formula	space group	case	method	remark	ΔEf [eV atom⁻¹]	experimental value
antimony dioxide (SbO₂)	Fm3̄m	-	MS2	doubtful: it includes the strain energy of another functional's geometry	-1.14	Sb2O4 (phase not stated): formation enthalpy = -209 kcal/mol, or -1.51 eV/atom
Na3LiFe4O8	C2/m	-	PBE+U	-	-1.83	-
Mg₄S₂SeTe	Imma	Imma atomic arrangement with 62% mixed pairs	GGA-PBE	-	-1.21	-
silver gallium ditelluride (AgGaTe₂)	Ama2	-	GGA-PBEsol	-	-0.19	AgGaTe2 (I-42d): formation enthalpy = -140.2 kJ/mol
CdSnS2	R-3m	-	GGA-PBEsol	-	-0.48	-
Mo₆Co₆B	Fd3̄m	-	GGA-PBE	-	-0.06	-
VPtTe₄	P2/m	-	optB88-vdW	doubtful: it includes the strain energy of another functional's geometry	-0.18	-
MoWO₄	Cmmm	-	GGA-PBEsol	-	-2.01	-
NaBrF₂	R3̄m	-	MS2	doubtful: it includes the strain energy of another functional's geometry	-1.54	-
Ti2Ru3RhAl2	P4/mmm	-	SCAN	doubtful: it includes the strain energy of another functional's geometry	-0.98	-
SnSiO₃	R32	-	GGA-PBE	-	-1.57	-
TiPt₃Si₃Ge	Pm	-	GGA-PBE	doubtful: it includes the strain energy of another functional's geometry	-0.53	-